Computed values

Within PET-OMATPES (a learned potential that was trained on r2SCAN), at its own relaxed structure and not DFT's, titanium tetrabromide (Pa-3) is found to have a formation enthalpy of -1.37 eV per atom. In experiments on it, the formation enthalpy is -155 kcal/mol (298 K).
NdTe2 (P4/nmm) was studied in r2SCANh, where its formation enthalpy equals -1.53 eV per atom.